Calculated properties

Ba2YAg5S6 (C2/m) (+0.5% biaxial strain in the (010) plane) was studied in r²SCAN, where its elastic strain energy equals 0.380 meV atom⁻¹ and its mean in-plane normal stress in the tension-positive convention equals 0.518 GPa.
Within r²SCAN, Sr2AlAsO6 (Fm-3m) (+2% uniaxial strain along [111]) is found to have an atomic volume of 10.9 Å³/atom.
NaLiCdSnS3Se (P1) was studied in r²SCAN, where its electron band mass equals 0.26 m₀.
Within HISS, Bi2GeO5 (Cmc2_1) is found to have a calculated smallest direct gap of 4.496 eV. In the lab, Bi2GeO5 (orthorhombic, Cmc21) shows an optical gap of 3.35 eV (powder, nanostructure, from absorption edge near 370 nm, nanosheet microflowers, UV-vis diffuse reflectance).